At the HSE06 hybrid DFT level, Na2SnBrI3 (space group I4mm, #107) (at 3 GPa) shows a calculated smallest valence-to-conduction band gap at the same k-point of 0.706 eV and a hole eff. mass (directional harmonic avg.) of 0.067 m₀. At the GGA-PBEsol level, Sr6AlInO2 (space group Fm-3m, #225) (-0.75% biaxial strain in the (001) plane) shows an atomic volume of 27.0 Å^3/atom. At the HSE06 hybrid DFT level, Pt5CdSi (space group P4/mmm, #123) shows a lowest zone-centre optic mode frequency (negative when imaginary) of 60.00 cm⁻¹. At the PBEsol+DMFT level, Ta6VFe (space group Cmmm) shows a largest screened d-shell local moment in the paramagnetic phase of 0.457 μB, a largest unscreened (instantaneous) d-shell local moment of 1.876 μB and a mass enhancement m*/m of 1.188.